Computed values

DFT (PBEsol) predicts that rhombohedral LaAlO$_3$ in R$\bar{3}$c, No. 167 (+4.5% [0001]/[11$\bar{2}$0] shear strain) has a mean electron mass of 0.61 electron masses. r2SCAN meta-GGA predicts that ordered CsPbI$_{0.75}$Cl$_{2.25}$ in Pm, No. 6 (+3% (100) biaxial strain, out-of-plane dimension fixed) has a hole mass (harmonic mean over directions) of 2.005 m_e, an energy relative to the unstrained cell of 5.577 meV/atom and a mean in-plane stress, positive in tension of 0.852 GPa.